Relaxed structures from a DFT study of As on O's site at the perfect basal screw dislocation in ZnO (P63mc)

They can include metastable forms and reference structures, such as a clean host or a free molecule. Learned potentials proposed many of the starting structures, and made any amorphous part.

The defect in the perfect supercell (AsO287Zn288, charge +2, net moment 3 μB), relaxed in r2SCAN:
576
Lattice="16.8108 -15.6338 0 16.8108 15.6338 0 0 0 12.941" pbc="T T T"
O 18.645 -13.625 -0.001
Zn 14.942 -13.032 0
O 14.961 -11.064 0
O 20.547 -11.08 -0.001
Zn 13.087 -10.433 0
Zn 18.685 -10.41 0
O 13.094 -8.459 0.001
O 18.686 -8.444 0
O 24.27 -8.434 -0.001
Zn 9.369 -7.839 0.001
Zn 14.955 -7.814 0
Zn 20.547 -7.796 -0.001
O 9.364 -5.857 0
O 14.96 -5.841 0
O 20.549 -5.828 0
O 26.138 -5.84 0
Zn 7.506 -5.242 0
Zn 13.094 -5.222 0
Zn 18.683 -5.195 0
Zn 24.272 -5.204 0
Zn 3.734 -3.297 0
O 7.473 -3.252 0
O 29.87 -3.251 0
O 13.086 -3.245 0
O 18.681 -3.222 0.001
O 24.273 -3.229 0.001
Zn 9.36 -2.633 0
Zn 14.954 -2.609 0.001
Zn 20.547 -2.59 0.001
Zn 26.139 -2.608 0
O 9.344 -0.652 0
O 14.95 -0.63 0
O 20.548 -0.613 0
O 26.147 -0.63 0
O 31.748 -0.647 0
Zn 7.501 -0.009 -0.001
Zn 13.086 -0.013 0
Zn 18.682 0.011 0
Zn 24.28 0.006 0
Zn 29.861 -0.015 0
Zn 1.443 0.132 0
O 7.46 1.959 -0.001
O 13.062 1.964 0
O 18.679 1.992 0
O 24.286 1.987 0
O 29.897 1.96 0
Zn 3.734 2.594 -0.001
Zn 9.347 2.596 -0.001
Zn 14.932 2.593 0
Zn 20.545 2.621 0
Zn 26.159 2.592 0
O 9.323 4.567 -0.001
O 14.923 4.571 0
O 20.544 4.609 0
O 26.169 4.572 0
Zn 7.474 5.237 -0.001
Zn 13.055 5.195 0
Zn 18.674 5.22 0
Zn 24.302 5.185 0
O 13.052 7.173 0
O 18.679 7.222 0
O 24.309 7.169 0
Zn 9.33 7.821 -0.001
Zn 14.917 7.793 0
Zn 20.544 7.829 0
O 14.925 9.777 0
O 20.543 9.892 0
Zn 18.574 10.275 0
Zn 13.05 10.402 0
O 18.616 12.299 0
Zn 14.917 13 0
O 15.885 -13.679 1.617
O 12.161 -11.066 1.618
O 17.754 -11.037 1.622
Zn 15.875 -10.412 1.618
Zn 21.474 -10.409 1.613
O 10.295 -8.46 1.62
O 15.889 -8.445 1.617
O 21.474 -8.444 1.615
Zn 12.164 -7.833 1.619
Zn 17.752 -7.804 1.616
Zn 23.34 -7.804 1.619
O 6.585 -5.876 1.622
O 12.164 -5.855 1.618
O 17.755 -5.834 1.617
O 23.341 -5.833 1.618
Zn 10.301 -5.237 1.619
Zn 15.888 -5.208 1.619
Zn 21.478 -5.194 1.618
Zn 27.067 -5.216 1.618
O 10.284 -3.255 1.615
O 15.885 -3.232 1.618
O 21.477 -3.22 1.618
O 27.071 -3.239 1.618
Zn 6.567 -2.657 1.63
Zn 12.158 -2.624 1.618
Zn 17.75 -2.596 1.618
Zn 23.344 -2.595 1.618
Zn 28.935 -2.623 1.62
O 0.87 -0.658 1.649
O 6.596 -0.658 1.65
O 12.15 -0.645 1.616
O 17.749 -0.618 1.617
O 23.347 -0.618 1.617
O 28.949 -0.644 1.619
Zn 10.294 -0.019 1.613
Zn 15.882 -0.001 1.618
Zn 21.481 0.013 1.617
Zn 27.077 -0.011 1.619
O 4.685 2.009 1.645
O 10.26 1.956 1.618
O 15.872 1.979 1.617
O 21.481 1.993 1.615
O 27.094 1.967 1.618
Zn 6.585 2.649 1.617
Zn 12.135 2.591 1.618
Zn 17.739 2.608 1.615
Zn 23.35 2.609 1.618
Zn 28.957 2.593 1.618
O 6.534 4.597 1.616
O 12.121 4.567 1.618
O 17.735 4.594 1.612
O 23.35 4.594 1.619
Zn 10.259 5.203 1.618
Zn 15.856 5.189 1.618
Zn 21.485 5.22 1.617
Zn 27.102 5.195 1.619
O 10.252 7.176 1.617
O 15.851 7.171 1.618
O 21.484 7.222 1.612
Zn 12.12 7.801 1.618
Zn 17.715 7.767 1.638
Zn 23.385 7.766 1.621
O 12.123 9.779 1.617
O 17.708 9.758 1.649
Zn 15.834 10.392 1.628
O 15.855 12.377 1.62
Zn 17.712 12.978 1.63
Zn 17.722 -12.985 1.659
O 4.705 -3.336 1.667
Zn 32.59 -0.013 1.655
Zn 21.536 10.273 1.7
Zn 4.879 0.129 1.963
O 18.684 -13.677 3.231
Zn 14.94 -13.036 3.243
O 14.961 -11.067 3.234
O 20.545 -11.037 3.238
Zn 13.089 -10.435 3.237
Zn 18.675 -10.395 3.245
O 13.096 -8.46 3.236
O 18.682 -8.434 3.236
O 24.267 -8.443 3.236
Zn 9.365 -7.841 3.239
Zn 14.958 -7.819 3.239
Zn 20.549 -7.801 3.234
O 9.367 -5.859 3.239
O 14.961 -5.845 3.236
O 20.55 -5.831 3.234
O 26.136 -5.844 3.235
Zn 13.095 -5.224 3.236
Zn 18.683 -5.2 3.235
Zn 24.272 -5.204 3.235
O 7.491 -3.257 3.244
O 29.866 -3.255 3.238
O 13.086 -3.247 3.234
O 18.681 -3.225 3.234
O 24.273 -3.229 3.235
Zn 9.37 -2.642 3.24
Zn 14.953 -2.61 3.235
Zn 20.546 -2.592 3.235
Zn 26.14 -2.61 3.237
O 9.377 -0.66 3.241
O 14.948 -0.632 3.234
O 20.548 -0.614 3.233
O 26.147 -0.632 3.236
Zn 13.084 -0.014 3.234
Zn 18.681 0.01 3.234
Zn 24.28 0.002 3.234
Zn 29.854 -0.016 3.248
O 7.463 1.953 3.233
O 13.064 1.964 3.235
O 18.677 1.991 3.233
O 24.287 1.982 3.233
O 29.894 1.959 3.235
Zn 9.345 2.598 3.238
Zn 14.934 2.593 3.236
Zn 20.547 2.61 3.233
Zn 26.158 2.593 3.235
O 9.322 4.567 3.235
O 14.925 4.572 3.237
O 20.549 4.596 3.231
O 26.167 4.572 3.235
Zn 7.467 5.224 3.244
Zn 13.057 5.194 3.235
Zn 18.67 5.185 3.24
Zn 24.299 5.189 3.241
O 13.051 7.172 3.236
O 18.668 7.169 3.244
O 24.304 7.172 3.244
Zn 9.327 7.816 3.235
Zn 14.917 7.792 3.24
O 14.916 9.774 3.243
Zn 13.045 10.399 3.24
Zn 18.662 10.39 3.249
O 18.681 12.381 3.228
Zn 14.916 12.991 3.248
Zn 7.51 -5.243 3.252
Zn 3.736 -2.658 3.253
O 3.733 -0.659 3.286
O 31.725 -0.661 3.261
Zn 1.851 -0.011 3.251
Zn 7.553 -0.015 3.289
Zn 3.713 2.649 3.273
Zn 20.535 7.765 3.257
O 20.527 9.757 3.267
O 0.927 -0.658 4.849
O 4.668 1.952 4.85
O 15.886 -13.681 4.851
Zn 17.742 -13.038 4.862
O 12.16 -11.067 4.853
O 17.757 -11.068 4.852
Zn 15.886 -10.429 4.854
Zn 21.482 -10.405 4.859
O 10.296 -8.462 4.855
O 15.892 -8.457 4.853
O 21.475 -8.44 4.854
Zn 12.164 -7.835 4.855
Zn 17.751 -7.805 4.857
Zn 23.342 -7.804 4.855
O 6.546 -5.857 4.853
O 12.165 -5.857 4.854
O 17.756 -5.835 4.854
O 23.342 -5.834 4.853
Zn 10.302 -5.238 4.859
Zn 15.889 -5.209 4.853
Zn 21.477 -5.197 4.853
Zn 27.064 -5.22 4.855
O 4.681 -3.26 4.857
O 10.292 -3.257 4.857
O 15.885 -3.234 4.852
O 21.476 -3.223 4.852
O 27.07 -3.244 4.854
Zn 6.553 -2.64 4.859
Zn 12.163 -2.625 4.855
Zn 17.75 -2.599 4.851
Zn 23.342 -2.598 4.852
Zn 28.934 -2.625 4.858
O 6.538 -0.652 4.853
O 12.158 -0.647 4.856
O 17.75 -0.621 4.85
O 23.346 -0.621 4.851
O 28.94 -0.647 4.861
Zn 4.682 -0.015 4.92
Zn 10.304 -0.019 4.865
Zn 15.882 -0.005 4.851
Zn 21.479 0.006 4.852
Zn 27.073 -0.01 4.856
Zn 32.675 -0.023 4.862
O 10.263 1.956 4.854
O 15.869 1.973 4.853
O 21.481 1.987 4.851
O 27.092 1.968 4.853
Zn 6.541 2.603 4.856
Zn 12.136 2.591 4.853
Zn 17.737 2.596 4.854
Zn 23.352 2.596 4.854
Zn 28.957 2.591 4.855
O 6.528 4.57 4.851
O 12.122 4.567 4.853
O 17.732 4.576 4.855
O 23.357 4.577 4.855
Zn 10.259 5.201 4.854
Zn 15.862 5.193 4.854
Zn 21.489 5.189 4.858
Zn 27.102 5.193 4.854
O 10.251 7.174 4.852
O 15.861 7.174 4.853
O 21.492 7.174 4.859
Zn 12.119 7.799 4.854
Zn 17.726 7.791 4.859
Zn 23.363 7.79 4.857
O 12.119 9.776 4.856
O 17.727 9.775 4.857
Zn 15.854 10.391 4.857
Zn 21.491 10.386 4.87
O 15.872 12.374 4.853
Zn 17.732 12.993 4.856
O 18.687 -13.684 6.47
Zn 14.946 -13.045 6.47
O 14.961 -11.071 6.47
O 20.549 -11.063 6.47
Zn 13.091 -10.438 6.471
Zn 18.681 -10.419 6.47
O 13.097 -8.463 6.471
O 18.683 -8.451 6.47
O 24.266 -8.454 6.47
Zn 9.361 -7.841 6.471
Zn 14.96 -7.824 6.471
Zn 20.544 -7.801 6.47
O 9.355 -5.859 6.471
O 14.964 -5.849 6.471
O 20.548 -5.831 6.471
O 26.133 -5.848 6.471
Zn 7.492 -5.242 6.471
Zn 13.098 -5.226 6.471
Zn 18.683 -5.196 6.471
Zn 24.271 -5.204 6.471
O 7.486 -3.257 6.47
O 29.876 -3.254 6.471
O 13.091 -3.249 6.471
O 18.68 -3.223 6.471
O 24.271 -3.229 6.471
Zn 3.729 -2.658 6.471
Zn 9.361 -2.634 6.47
Zn 14.957 -2.611 6.471
Zn 20.547 -2.594 6.471
Zn 26.138 -2.611 6.471
O 3.711 -0.673 6.47
O 9.346 -0.652 6.47
O 31.748 -0.656 6.471
O 14.954 -0.634 6.471
O 20.549 -0.617 6.471
O 26.142 -0.634 6.471
Zn 1.843 -0.024 6.47
Zn 7.493 -0.021 6.47
Zn 13.093 -0.012 6.47
Zn 18.68 0 6.471
Zn 24.276 -0.003 6.471
Zn 29.877 -0.02 6.471
O 7.462 1.953 6.469
O 13.066 1.965 6.47
O 18.675 1.979 6.471
O 24.288 1.976 6.471
O 29.897 1.957 6.47
Zn 3.733 2.607 6.47
Zn 9.337 2.593 6.47
Zn 14.936 2.594 6.47
Zn 20.543 2.598 6.471
Zn 26.156 2.594 6.471
O 9.323 4.565 6.47
O 14.926 4.572 6.47
O 20.542 4.58 6.471
O 26.165 4.573 6.471
Zn 7.464 5.21 6.47
Zn 13.058 5.193 6.47
Zn 18.672 5.194 6.471
Zn 24.298 5.195 6.471
O 13.054 7.171 6.47
O 18.675 7.178 6.471
O 24.3 7.177 6.471
Zn 9.324 7.811 6.47
Zn 14.92 7.792 6.47
Zn 20.544 7.787 6.471
O 14.922 9.773 6.471
O 20.538 9.774 6.471
Zn 13.053 10.4 6.471
Zn 18.666 10.386 6.471
O 18.674 12.372 6.471
Zn 14.928 12.998 6.471
Zn 4.682 -0.015 8.02
O 15.886 -13.681 8.09
Zn 17.742 -13.038 8.078
O 12.16 -11.067 8.088
O 17.757 -11.068 8.088
Zn 15.886 -10.429 8.086
Zn 21.482 -10.405 8.08
O 10.296 -8.462 8.086
O 15.892 -8.457 8.089
O 21.475 -8.44 8.086
Zn 12.164 -7.835 8.087
Zn 17.751 -7.805 8.084
Zn 23.342 -7.804 8.085
O 6.546 -5.857 8.088
O 12.165 -5.857 8.087
O 17.756 -5.835 8.088
O 23.342 -5.834 8.088
Zn 10.302 -5.238 8.082
Zn 15.889 -5.209 8.088
Zn 21.477 -5.197 8.088
Zn 27.064 -5.22 8.086
O 4.681 -3.26 8.084
O 10.292 -3.257 8.084
O 15.885 -3.234 8.09
O 21.476 -3.223 8.09
O 27.07 -3.244 8.088
Zn 6.553 -2.64 8.082
Zn 12.163 -2.625 8.086
Zn 17.75 -2.599 8.091
Zn 23.343 -2.598 8.09
Zn 28.934 -2.625 8.084
O 0.928 -0.658 8.092
O 6.538 -0.652 8.087
O 12.158 -0.647 8.085
O 17.75 -0.621 8.091
O 23.346 -0.621 8.091
O 28.94 -0.647 8.081
Zn 10.305 -0.019 8.075
Zn 15.882 -0.005 8.09
Zn 21.479 0.006 8.09
Zn 27.073 -0.01 8.085
Zn 32.675 -0.023 8.079
O 4.668 1.953 8.089
O 10.263 1.956 8.086
O 15.869 1.973 8.088
O 21.481 1.987 8.091
O 27.092 1.968 8.088
Zn 6.541 2.603 8.083
Zn 12.136 2.591 8.087
Zn 17.737 2.596 8.087
Zn 23.352 2.596 8.088
Zn 28.957 2.591 8.085
O 6.528 4.57 8.088
O 12.122 4.567 8.088
O 17.732 4.576 8.086
O 23.357 4.577 8.086
Zn 10.259 5.201 8.086
Zn 15.862 5.193 8.087
Zn 21.489 5.189 8.084
Zn 27.102 5.193 8.087
O 10.251 7.174 8.088
O 15.861 7.174 8.087
O 21.493 7.174 8.082
Zn 12.119 7.799 8.086
Zn 17.726 7.791 8.082
Zn 23.363 7.79 8.085
O 12.119 9.776 8.085
O 17.727 9.775 8.084
Zn 15.854 10.391 8.084
Zn 21.491 10.386 8.071
O 15.872 12.374 8.088
Zn 17.732 12.993 8.085
O 18.684 -13.677 9.709
Zn 14.94 -13.036 9.697
O 14.961 -11.067 9.707
O 20.545 -11.037 9.702
Zn 13.089 -10.435 9.705
Zn 18.675 -10.395 9.695
O 13.096 -8.46 9.706
O 18.682 -8.434 9.704
O 24.267 -8.443 9.703
Zn 9.365 -7.841 9.703
Zn 14.958 -7.819 9.703
Zn 20.549 -7.801 9.706
O 9.367 -5.859 9.703
O 14.961 -5.845 9.705
O 20.55 -5.831 9.707
O 26.136 -5.844 9.706
Zn 7.51 -5.243 9.689
Zn 13.095 -5.224 9.705
Zn 18.683 -5.2 9.706
Zn 24.272 -5.204 9.706
O 7.491 -3.257 9.697
O 29.866 -3.255 9.704
O 13.086 -3.247 9.707
O 18.681 -3.225 9.708
O 24.273 -3.229 9.707
Zn 3.736 -2.658 9.688
Zn 9.37 -2.642 9.701
Zn 14.953 -2.61 9.707
Zn 20.546 -2.592 9.707
Zn 26.14 -2.609 9.705
O 3.734 -0.659 9.654
O 9.377 -0.66 9.699
O 31.725 -0.661 9.68
O 14.948 -0.632 9.708
O 20.548 -0.614 9.709
O 26.147 -0.632 9.706
Zn 1.851 -0.011 9.69
Zn 7.554 -0.015 9.651
Zn 13.084 -0.014 9.707
Zn 18.681 0.01 9.708
Zn 24.28 0.002 9.707
Zn 29.854 -0.016 9.694
O 7.463 1.953 9.705
O 13.064 1.964 9.706
O 18.677 1.991 9.709
O 24.287 1.982 9.709
O 29.894 1.959 9.706
Zn 3.713 2.649 9.666
Zn 9.345 2.598 9.701
Zn 14.934 2.593 9.705
Zn 20.547 2.61 9.708
Zn 26.158 2.593 9.706
O 9.322 4.567 9.705
O 14.925 4.572 9.704
O 20.549 4.596 9.711
O 26.167 4.572 9.706
Zn 7.467 5.224 9.696
Zn 13.057 5.194 9.705
Zn 18.67 5.185 9.701
Zn 24.299 5.189 9.7
O 13.051 7.172 9.705
O 18.668 7.169 9.697
O 24.304 7.172 9.697
Zn 9.327 7.816 9.705
Zn 14.917 7.792 9.701
Zn 20.535 7.765 9.684
O 14.916 9.774 9.698
O 20.527 9.757 9.675
Zn 13.045 10.399 9.701
Zn 18.662 10.39 9.692
O 18.681 12.381 9.714
Zn 14.916 12.991 9.694
Zn 4.88 0.13 10.976
Zn 21.536 10.274 11.241
O 15.885 -13.679 11.323
Zn 17.722 -12.985 11.28
O 12.161 -11.066 11.323
O 17.754 -11.037 11.318
Zn 15.875 -10.412 11.323
Zn 21.475 -10.409 11.327
O 10.295 -8.46 11.322
O 15.889 -8.445 11.324
O 21.474 -8.444 11.325
Zn 12.164 -7.833 11.322
Zn 17.752 -7.804 11.325
Zn 23.34 -7.804 11.321
O 6.585 -5.876 11.319
O 12.164 -5.855 11.323
O 17.755 -5.834 11.325
O 23.341 -5.833 11.323
Zn 10.301 -5.237 11.322
Zn 15.888 -5.208 11.323
Zn 21.478 -5.194 11.323
Zn 27.067 -5.216 11.323
O 4.705 -3.336 11.274
O 10.284 -3.255 11.326
O 15.885 -3.233 11.324
O 21.477 -3.22 11.324
O 27.071 -3.239 11.324
Zn 6.567 -2.656 11.311
Zn 12.158 -2.624 11.324
Zn 17.75 -2.596 11.324
Zn 23.344 -2.595 11.324
Zn 28.935 -2.623 11.322
O 0.87 -0.658 11.292
O 6.596 -0.658 11.29
O 12.15 -0.645 11.325
O 17.749 -0.618 11.325
O 23.347 -0.618 11.325
O 28.949 -0.644 11.322
Zn 10.294 -0.019 11.327
Zn 15.882 -0.001 11.324
Zn 21.481 0.013 11.325
Zn 27.077 -0.011 11.323
Zn 32.59 -0.013 11.286
O 4.685 2.009 11.294
O 10.26 1.956 11.322
O 15.872 1.979 11.323
O 21.481 1.994 11.327
O 27.094 1.967 11.323
Zn 6.585 2.649 11.322
Zn 12.135 2.591 11.322
Zn 17.738 2.609 11.326
Zn 23.35 2.609 11.323
Zn 28.957 2.593 11.323
O 6.534 4.597 11.324
O 12.121 4.567 11.323
O 17.735 4.594 11.33
O 23.35 4.594 11.322
Zn 10.26 5.203 11.322
Zn 15.856 5.189 11.323
Zn 21.485 5.22 11.325
Zn 27.102 5.195 11.323
O 10.252 7.176 11.323
O 15.851 7.171 11.323
O 21.484 7.222 11.329
Zn 12.12 7.801 11.322
Zn 17.715 7.767 11.303
Zn 23.385 7.766 11.32
O 12.123 9.779 11.324
O 17.709 9.758 11.292
Zn 15.834 10.392 11.313
O 15.855 12.378 11.321
Zn 17.713 12.978 11.312
As 3.722 -0.799 12.939
